DFT results

| Crystal | Symmetry | System | Method | Remark | Result |
|---|---|---|---|---|---|
| β-silicon nitride | P63/m | Se_N center, charge +2, spin 1/2, on the N site with 3 Si at a mean 1.73 Å, about C3h symmetry | HSE | - | net spin on all the N atoms 0.46 electrons; net spin on all the Se atoms 0.53 electrons; net spin on all the Si atoms 0.00 electrons |
| anatase titanium dioxide | - | nearest-neighbor N_O–N_O pair, charge -1, spin 1/2, about C1 symmetry | r2SCAN on HSE06 geometries | this charge is never the stable one | net spin on all the N atoms 0.86 electrons; net spin on all the O atoms 0.17 electrons; net spin on all the Ti atoms -0.04 electrons |